Computed values

- CHNH$_{2}$* fragmentation step giving NH$_{2}$* + CH* on a CoSi(100) slab with an Co/Si mixed termination: RPBE//rev-vdW-DF2 (remark: not checked against measurements) ΔE$_{rxn}$ (species adsorbed separately) -0.33 eV
- fcc Ir, Mg–vacancy pair moving on the Ir sublattice, path: the lowest for long-range travel: r²SCAN migration energy 2.69 eV
- amorphous indium zinc oxide (In:Zn = 1:1 in atomic ratio) with interstitial fluorine, charge -1, as a fluoride ion, with F bonded to Zn at 2.04 Å, Zn at 2.09 Å, In at 2.16 Å: r²SCAN (remark: a learned potential made the glass) harmonic frequency of the defect's highest localized mode with the host clamped 449 cm-1, Bader charge q$_{Bader}$ of that F -0.81 e
- amorphous 3:1:2 indium-gallium-zinc oxide, Zn atom (bonded to 4 O at 1.90 to 2.07 Å), defect-free, quenched sample 7: HSE06 on r²SCAN geometries (remark: such values missed their lab check; a learned potential made the glass) ⁶⁷Zn NQCC (C_Q) 10.1 MHz
- alpha-quartz SiO$_{2}$ (space group P3$_{2}$21), C–N complex (C$_\text{O}$–N$_\text{O}$), charge +1, atom: Si with 3 O at 1.60 to 1.62 Å and 1 N at 1.89 Å, 1.9 Å from the defect: r²SCAN ground-state partial charge on silicon from Bader analysis 3.18 e, Δq$_{Bader}$(Si) relative to the pristine bulk -0.05 e
- monoclinic HfO2 (space group P21/c), In on Hf's site, charge 0, spin 1/2, about C1 symmetry, nucleus: O with 2 Hf at 2.07 to 2.11 Å, 1 O at 2.33 Å and 1 In at 2.49 Å, with the most spin: r²SCAN on HSE06 geometries (remark: a lower, rearranged state exists; in a test radical the isotropic part was over 25% off the all-electron value) ¹⁷O hyperfine coupling (A$_{xx}$ + A$_{yy}$ + A$_{zz}$)/3 -78.3 MHz, ¹⁷O dipolar hyperfine coupling T (A∥ = a$_{iso}$ + 2T) -88.6 MHz
- polar orthorhombic (Pca21) Hf0.5Zr0.5O2 with Ba on 3.12% of the cation sites and compensating vacancies on 1.56% of the O sites, stress-free, one quasi-random Zr16Hf15BaO63 cell, uniform polarization reversal with oxygen crossing the cation planes, through Pbcm: r²SCAN+rVV10 transition-state cell volume normalised by the number of cation sites 33.10 Å3, computed VBM–CBM gap (at the transition state) 4.08 eV
- gaseous AlCl(NCO)⁻, anion of: chloro(isocyanato)aluminium: ωB97M-V//ωB97X-D3(BJ) GS spin multiplicity 1
- monoclinic Ga$_{2}$O$_{3}$, Re incorporated on the Ga sublattice (Re$_\text{Ga}$), in its lowest form at each charge: DD-r²SCAN (remark: the supercell may bias an open shell's anisotropy; not checked against measurements) change in formation energy per unit tensile biaxial strain in the (001) plane for charge state +1 with the Fermi level at the valence band maximum -81 meV/%, linear coefficient of E$_{f}$(ε) for uniaxial stress in the [100] direction, ε > 0 in tension, charge state +1, ε$_{F}$ at the VBM -10 meV/%
- gas-phase dissociation Ta(NtBu)(OH)2 → Ta(OH)2 + NtBu: r²SCAN-D4//ωB97X-D3(BJ) (remark: not checked against measurements; a ground state's spin is unsure) bond dissociation energy at 0 K 5.73 eV
- gas-phase dissociation SiH(NMe2)2 → Si(NMe2)2 + H: PBE0-D3(BJ)//ωB97X-D3(BJ) (remark: not checked against measurements) bond dissociation energy at 0 K 1.93 eV
- yttrium-doped wurtzite GaN (8.33% of cation sites), stress-free, one quasi-random Ga44Y4N48 cell: r²SCAN+rVV10 (remark: not checked against measurements) static dielectric tensor component ε$_{11}$ = ε$_{22}$ at constant strain (3 ∥ c) 10.12, ε$_{33}$^S (static) 11.57
- clean molybdenum (110) surface, reaction [C4H9O3P]H* + Mo(NtBu)2(NMe2)2 → [C4H9O3P]Mo(NtBu)2(NMe2)* + HNMe2 (Mo(NtBu)2(NMe2)2 = bis(tert-butylimido)bis(dimethylamido)molybdenum) at a full inhibitor layer of butylphosphonic acid (bound by BuPO3H2 → PC4H10O3* + ½ H2; 5.9 per nm²), less one molecule per cell,, 1.54 nm² cell, gas at 10 Pa: transition-state theory on r²SCAN+rVV10 (remark: not checked against measurements; from a constrained structure, not a true saddle; the final products' energy is unknown; the reference layer relaxed to a lower form; with estimated vibrations) log10 of the net turnover frequency in s⁻¹ at 150 °C, neglecting competing reactions -52.7, log10 of the net turnover frequency in s⁻¹ at 250 °C, neglecting competing reactions -43.8, log10 of the net turnover frequency in s⁻¹ at 350 °C, neglecting competing reactions -37.8
- the transition state of the gas-phase oxidative addition RhCl(PF3) + N2H4 → Rh(NH2)2Cl(PF3), triplet path: ωB97X-D3(BJ) magnitude of the imaginary vibrational frequency 992 cm-1, Hirshfeld group charge Q of the atoms originating from the first reactant -0.14 e, α minus β electron population on the first reactant's atoms 1.41
- the gas-phase ligand exchange Cu(Me-amd) + AlCl3 → CuCl + Al(Me-amd)Cl2, Me-amd: N,N'-dimethylacetamidinate: ωB97X-D3(BJ) d(Cu-N) for the reacting bond of reactant 1 2.03 Å, Mayer bond index for the Cu-N bond that reacts in the first reactant 0.94, first reactant's Hirshfeld charge on copper 0.38 e, reacting Al-Cl bond distance in reactant 2 2.07 Å, Mayer's bond order for the reacting aluminum-chlorine bond in the second-listed reactant 1.27, Hirshfeld charge of the aluminum atom in the second reactant 0.54 e
- reaction (Cp)* → cyclo[CCHCHCHCH]* + H* on Rh(111) precovered with 3.0 I per nm², 1.01 nm² cell: RPBE//rev-vdW-DF2 activation energy from the adsorbed reactant 1.30 eV, reverse activation barrier from the separately adsorbed products 0.52 eV, ΔE$_{a}$,app (covered − clean), with gas-phase reference states 0.39 eV
- SiO2 on Si(001), Si atom (bonded to 1 N at 1.83 Å and 3 Si at 2.36 to 2.45 Å; bonded to the added N; 1.9 Å into the Si from the interface) at a Si dangling bond (backed by three Si, a model of the Pb1 centre) with N in place of the Si (charge 0; 1.2 Å into the Si from the interface) in a stack: HSE06 ΔSCF (remark: atoms' shifts narrowly missed their lab check; one small model of the interface; the frozen core made Si's shifts 12% too large in test molecules) XPS binding-energy shift of Si 2p from the same atom's defect-free value 0.99 eV
- MoSe$_{2}$/CuBiP$_{2}$Se$_{6}$ heterostructure (monolayer on polar monolayer), 2×2 on 1×1 cells, the polar layer strained to fit, the polar layer's dipole away from MoSe2, which lies on its side without the Cu: rev-vdW-DF2 (remark: not checked against measurements) interlayer adhesion energy 17.53 meV Å⁻², interlayer distance between facing atomic planes 3.350 Å, electrostatic potential jump across the slab, top minus bottom vacuum -0.346 V
- GeSi$_{3}$ (space group P$\bar{4}$m2), P incorporated on the Ge sublattice (P$_\text{Ge}$), an ordered alloy, with the pure elements as reservoirs: r²SCAN with HSE06 band edges (remark: not checked against measurements) midgap formation energy -0.09 eV, most stable charge state with the Fermi level at midgap 1 e
- SiF$_{4}$/NiSi(111) with mixed Ni/Si termination: detailed balance with unit sticking on r²SCAN+rVV10//rev-vdW-DF2 (remark: the same calculation in rev-vdW-DF2 missed its lab check on binding energies) log10(k$_{d}$/s⁻¹) for desorption at 200 °C 12.5, log10(k$_{d}$/s⁻¹) for desorption at 300 °C 12.8, log10(k$_{d}$/s⁻¹) for desorption at 400 °C 12.9
- Ni(CH3NC(CH2)NCH3)(Me-amd) adsorbed on Si-terminated NiSi2(111), Me-amd: N,N'-dimethylacetamidinate: rev-vdW-DF2 (remark: this method missed its lab check) ΔE$_{f}$ [Ni(s), CH$_{4}$(g), NH$_{3}$(g), H$_{2}$(g) reference] 6.90 eV
- amorphous 2:1:2 indium-gallium-zinc oxide, O atom (bonded to 2 In, 1 Ga and 1 Zn; to 1 In, 1 Ga and 2 Zn without the defect; 3.28 Å from the defect) at interstitial H (charge -1; as a hydroxyl; nearest metals Ga at 2.4 Å, Zn at 2.4 Å, Zn at 2.6 Å, Zn at 2.7 Å and Zn at 2.9 Å): r²SCAN (remark: not checked against measurements; a learned potential made the glass; metals trap two of the electrons, and in HSE06 such forms are almost never as stable as charge +1; includes a lasting rearrangement of the glass; without the cell's charged background, about 0.2 eV higher per unit of positive charge; with the core hole its sign may differ) initial-state O 1s binding energy relative to the average for oxygen in the defect-free film -0.20 eV, defect-induced initial-state shift in the O 1s binding energy of the same atom -0.56 eV
- zincblende AlP, C interstitial defect (C$_\text{i}$): r²SCAN carbon Bader net charge at a total defect charge of +2 -2.03 e, carbon Bader net charge at a total defect charge of +1 -2.12 e, carbon Bader net charge at a total defect charge of 0 -2.13 e, carbon Bader net charge at a total defect charge of -1 -2.63 e, carbon Bader net charge at a total defect charge of -2 -2.57 e
- a single Mo adatom on one layer of pseudomorphic Mo on Ta(110): transition-state theory on RPBE with r²SCAN+rVV10's prefactor (remark: not checked against measurements; the added element's arrangement is assumed; the prefactor is assumed, and may be tenfold off) exchange rate per path with a surface atom at 25 °C 2.6e-10 s⁻¹, exchange rate per path with a surface atom at 100 °C 6.1e-06 s⁻¹, exchange rate per path with a surface atom at 250 °C 0.59 s⁻¹, exchange rate per path with a surface atom at 400 °C 340 s⁻¹
- vacancy-compensated N-doped tetragonal ZrO$_{2}$ (P42/nmc), with N on 3.12% of anion sites and vacancies on 1.56% of O sites, stress-free, Zr32O61N2 cell: LDA (remark: the same calculation in r2SCAN+rVV10 missed its lab check) orientationally averaged static dielectric constant, clamped cell 38.6, smallest eigenvalue of the static ε$_{r}$ tensor at zero strain change 21.8, middle principal static relative permittivity at fixed strain 45.3, maximum principal value of the clamped static dielectric tensor (constant strain) 48.6
- beta-Si3N4 (space group P63/m), S on N's site, in its lowest form at each charge: r²SCAN (remark: not checked against measurements) relaxation volume for q = +1, E$_{F}$ at the VBM 11.7 Å3, relaxation volume in charge state +1 with the Fermi level at the conduction band minimum 14.0 Å3, change in formation energy per unit tensile biaxial strain in the (001) plane for charge state +1 with the Fermi level at the valence band maximum -407 meV/%, linear coefficient of E$_{f}$(ε) for uniaxial stress in the [100] direction, ε > 0 in tension, charge state +1, ε$_{F}$ at the VBM -118 meV/%
- substitutional fluorine impurity (F_O) in amorphous InGaZnO$_{4}$ prepared by melt quenching at 270 K/ps, at an O site originally bonded to Ga at 1.88 Å, In at 2.08 Å, Zn at 2.28 Å, In at 2.36 Å: r²SCAN (remark: a learned potential made the glass; not checked against measurements; one site in one model; in a larger cell the conduction band may take its electrons; includes a lasting rearrangement of the glass) (+/-) transition level below the conduction band -0.60 eV
- short-circuited W(110)/Pca2_1-Hf$_{0.5}$Zr$_{0.5}$O$_{2}$(001)/W(110) heterostructure, 8 cation planes thick, ordered alloy, bcc W strained to fit the film, abrupt single-domain model, polarization counted from cubic fluorite, with 1/2 N added for each outermost cation at its top interface, polarized toward the top interface: RPBE on r²SCAN+rVV10 geometries (remark: not checked against measurements; includes any change in the interface's reconstruction) nitridation energy of the stoichiometric interface (relative to N$_{2}$ at 0 K, uncorrected) -1.43 eV per N added
- purple gold (AuAl$_{2}$), r2SCAN structure: r²SCAN with spin–orbit coupling ρ₀ × λ, isotropic constant electron mean free path 11.2 ×10⁻¹⁶ Ω m²
- c-Si, B–Mn complex (B$_\text{Si}$–Mn$_\text{i}$), charge 0, spin 2, about Cs symmetry, nucleus: B with 4 Si at 2.08 to 2.15 Å and 1 Mn at 2.25 Å, part of the defect, 2.25 Å from the atom with the most spin: PBEsol on HSE06 geometries ¹¹B Fermi contact term A$_{iso}$ -3.52 MHz, b(¹¹B) (A∥ = a + 2b) 0.63 MHz, ¹¹B quadrupolar coupling constant C$_{Q}$ -0.53 MHz, integrated spin magnetization in the atom's Voronoi volume 0.086 electrons
- amorphous 1:1:4 indium-gallium-zinc oxide, O atom (of a hydroxyl; neighbours Zn at 2.07 Å (which has 4 O), In at 2.22 Å (5 O); H at 0.998 Å; 1.0 Å from the defect) at interstitial H (charge +1; as a hydroxyl; nearest metals Zn at 2.5 Å, In at 2.6 Å, Ga at 2.7 Å, In at 2.8 Å and Zn at 2.9 Å): HSE06 on r²SCAN geometries (remark: such values missed their lab check; a learned potential made the glass) ¹⁷O quadrupolar coupling constant C_Q 3.93 MHz, η (EFG) 0.65
- zinc blende Al$_{0.67}$Sc$_{0.33}$N doped with 16.7% In on the cation sites, stress-free, one quasi-random Al24Sc16In8N48 cell: HSE06 on r²SCAN+rVV10 geometries (remark: not checked against measurements) total energy relative to the wurtzite structure 96.1 meV per formula unit